Calculated properties

DFT-PBEsol predicts that the band of the O-H stretch of weakly hydrogen-bonded OH bonded to Si (one mode per cell) at the reacting site before the step O-SiMe3* + InMe3 → O-InMe2* + SiMe4 (earlier: SiMe3(NMe2) binds at O-H and loses NMe2 as HNMe2) on SiO2(101) (α-cristobalite, 4.9 single silanols/nm²) (cell covering 1.6 square nanometres) (remark: such values missed their lab check in r2SCAN+rVV10) has a harmonic vibrational frequency of 3601 cm-1.